First-principles data

r²SCAN on r²SCAN+rVV10 geometries run on uncovered (110) face of molybdenum, C atom (bonded to 3 H and Al) of intact adsorbed AlHMe2, adsorbed at an areal density of 0.89/nm² (remark: partly dissociated, with a bond stretched by over 18%; at best metastable, as a reacted form is lower) finished: Bader charge of C (ground state) = -0.74 e, Bader charge of C (with the core hole, counting its charge) = -1.36 e, adsorbate's gain of Bader electrons with the core hole (which overstates the charge transfer) = 0.62
r²SCAN on r²SCAN+rVV10 geometries run on Si(100)-(2×1), with one F on each dimer atom, C atom (in C2H6N; bonded to 3 H and N; one of 2 alike) of reacted Sn(NMe2)4 (split into C6H18FN3Sn (with F from the slab, with no bond to the surface) and C2H6N (on Si)), coverage 0.85 per nm² (remark: other products may be lower) finished: Bader charge of C (ground state) = 0.32 e, Bader charge of C (with the core hole, counting its charge) = -0.77 e, adsorbate's gain of Bader electrons with the core hole (which overstates the charge transfer) = 0.17, range of the initial-state C 1s shifts over the like atoms (highest less lowest) = 0.29 eV
r²SCAN on r²SCAN+rVV10 geometries run on Ge(100)-(2×1) with every dimer capped by one SH and one H, the SH groups aligned on one side of the row, C atom (in C2H6In; bonded to 3 H and In; one of 2 alike) of the adsorbed product of the step S-H* + InMe3 → S-InMe2* + CH4, adsorbed at an areal density of 0.78/nm² (remark: the product may have lower forms) finished: Bader charge of C (ground state) = -0.33 e, Bader charge of C (with the core hole, counting its charge) = -1.17 e, adsorbate's gain of Bader electrons with the core hole (which overstates the charge transfer) = 0.21, range of the initial-state C 1s shifts over the like atoms (highest less lowest) = 0.11 eV
r²SCAN on r²SCAN+rVV10 geometries run on bare α-Al2O3(0001), C atom (bonded to 2 H, N and C; 2.9 Å above the adsorbate-free surface's top heavy atom; one of 4 alike) of intact adsorbed Ta(NtBu)(NEt2)3, coverage 0.73 per nm² (remark: partly dissociated, with a bond stretched by over 18%) finished: Bader charge of C (ground state) = 0.36 e, Bader charge of C (with the core hole, counting its charge) = -0.76 e, adsorbate's gain of Bader electrons with the core hole (which overstates the charge transfer) = 0.11, range of the initial-state C 1s shifts over the like atoms (highest less lowest) = 0.08 eV
r²SCAN on r²SCAN+rVV10 geometries run on clean (100) facet of the cubic polymorph of TaN (distorted structure), C atom (in C12H30N4W; bonded to N and 3 C; one of 2 alike) of reacted W(NtBu)2(NMe2)2 (split into C10H24N3W (on N and Ta) and C2H6N (on Ta)), adsorbed at an areal density of 0.65/nm² (remark: the thin slab distorts; the surface is metastable, as it has a lower form; other products may be lower; the hole is probably overscreened in this small cell) finished: Bader charge of C (with the core hole, counting its charge) = -0.65 e, adsorbate's gain of Bader electrons with the core hole (which overstates the charge transfer) = 0.59
r²SCAN on r²SCAN+rVV10 geometries run on clean GaN(10-10) slab, C atom (bonded to 2 H, C and Al; one of 2 alike) of intact adsorbed AlEt3, adsorbed at an areal density of 1.01/nm² (remark: at best metastable, as a reacted form is lower) finished: Bader charge of C (ground state) = -0.61 e, Bader charge of C (with the core hole, counting its charge) = -1.30 e, adsorbate's gain of Bader electrons with the core hole (which overstates the charge transfer) = 0.16
r²SCAN on r²SCAN+rVV10 geometries run on OH-terminated m-ZrO2(-111) (4.5 bridging OH nm⁻²), C atom (bonded to 3 H and N; one of 4 alike) of intact adsorbed Hf(NEtMe)4, adsorbed at an areal density of 0.75/nm² (remark: at best metastable, as a reacted form is lower; a bond of the surface opens) finished: Bader charge of C (ground state) = 0.35 e, Bader charge of C (with the core hole, counting its charge) = -0.80 e, adsorbate's gain of Bader electrons with the core hole (which overstates the charge transfer) = 0.14, range of the initial-state C 1s shifts over the like atoms (highest less lowest) = 0.33 eV
DFT-r2SCAN run on 4H-SiC, Sc_Si–V_C complex, 4H host, complex of charge +1 spanning the C site (4 Si atoms 1.88–1.90 Å away) and the Si site (4 C atoms 1.88–1.89 Å away) (remark: the vacancy's electrons may be shared out unevenly) finished: Bader charge of C (mean over 2 atoms 3.8 Å from the defect's centre) = -2.72 e
r²SCAN on r²SCAN+rVV10 geometries run on bare Cu(100), C atom (bonded to 3 H and Si; one of 3 alike) of intact adsorbed SiMe3(NMe2), coverage 0.99 per nm² finished: Bader charge of C (ground state) = -0.73 e, range of the initial-state C 1s shifts over the like atoms (highest less lowest) = 0.09 eV
r²SCAN on r²SCAN+rVV10 geometries run on uncovered (0001) face of ruthenium, C atom (bonded to 3 H and Si; one of 2 alike) of intact adsorbed SiMe2Cl2, adsorbed at an areal density of 0.99/nm² (remark: at best metastable, as a reacted form is lower) finished: Bader charge of C (ground state) = -0.74 e, range of the initial-state C 1s shifts over the like atoms (highest less lowest) = 0.24 eV
r²SCAN on r²SCAN+rVV10 geometries run on bare β-Si3N4 (0001) surface, C atom (bonded to 3 H and C; 2.3 Å above the adsorbate-free surface's top heavy atom) of intact adsorbed SiH2(NHtBu)2, adsorbed at an areal density of 0.67/nm² (remark: the surface is metastable, as it has a lower form; partly dissociated, with a bond stretched by over 18%; at best metastable, as a reacted form is lower) finished: Bader charge of C (ground state) = -0.03 e, Bader charge of C (with the core hole, counting its charge) = -1.11 e, adsorbate's gain of Bader electrons with the core hole (which overstates the charge transfer) = 0.12
r²SCAN on r²SCAN+rVV10 geometries run on uncovered (0001) face of titanium, C atom (in CHO2; bonded to H and 2 O, and to 2 Ti of the surface) of reacted HCOOH (split into CHO2 (on Ti) and H (on Ti)), adsorbed at an areal density of 0.84/nm² (remark: other products may be lower) finished: Bader charge of C (ground state) = 0.50 e, Bader charge of C (with the core hole, counting its charge) = -0.20 e, adsorbate's gain of Bader electrons with the core hole (which overstates the charge transfer) = 0.61
r²SCAN on r²SCAN+rVV10 geometries run on clean TiN(100) slab, C atom (in C5H5Ni; bonded to H, 2 C and Ni; one of 5 alike) of reacted NiCp2 (split into C5H5Ni (on N) and C5H5 (on Ti)), adsorbed at an areal density of 0.86/nm² (remark: other products may be lower) finished: Bader charge of C (ground state) = -0.13 e, Bader charge of C (with the core hole, counting its charge) = -1.24 e, adsorbate's gain of Bader electrons with the core hole (which overstates the charge transfer) = 0.65, range of the initial-state C 1s shifts over the like atoms (highest less lowest) = 0.27 eV
r²SCAN on r²SCAN+rVV10 geometries run on (101)-oriented α-cristobalite SiO2 with a single-silanol surface concentration of 4.9 × 10¹⁴ cm⁻², C atom (in C5H5FeO3; bonded to H, 2 C and Fe; one of 3 alike) of the adsorbed product of the step O-Fe(C5H5)* + O3 → O-Fe(C5H5O3)* (earlier: FeCp2 binds at O-H and loses Cp as CpH), adsorbed at an areal density of 0.61/nm² (remark: the product may have lower forms) finished: Bader charge of C (ground state) = -0.15 e, range of the initial-state C 1s shifts over the like atoms (highest less lowest) = 0.33 eV
r²SCAN on r²SCAN+rVV10 geometries run on bare Si0.5Ge0.5(100), with buckled dimers (p(2×2)), C atom (bonded to H, 2 C and Ru; one of 5 alike) of intact adsorbed Ru(EtCp)2, coverage 0.82 per nm² (remark: one random arrangement of the alloy; partly dissociated, with a bond stretched by over 18%) finished: Bader charge of C (ground state) = -0.15 e, Bader charge of C (with the core hole, counting its charge) = -1.22 e, adsorbate's gain of Bader electrons with the core hole (which overstates the charge transfer) = 0.49, range of the initial-state C 1s shifts over the like atoms (highest less lowest) = 0.45 eV
r²SCAN on r²SCAN+rVV10 geometries run on clean monoclinic HfO2(-111) surface, C atom (bonded to 2 F and C, and to Hf of the surface) of intact adsorbed hexafluorobutadiene, adsorbed at an areal density of 0.76/nm² (remark: at best metastable, as a reacted form is lower) finished: Bader charge of C (ground state) = 0.80 e, Bader charge of C (with the core hole, counting its charge) = 0.14 e, adsorbate's gain of Bader electrons with the core hole (which overstates the charge transfer) = 0.27